Calculated properties

- ZrFe$_{5}$Si$_{3}$ (103) in P4/mmm: r2SCAN meta-GGA surface energy 2.27 J/m²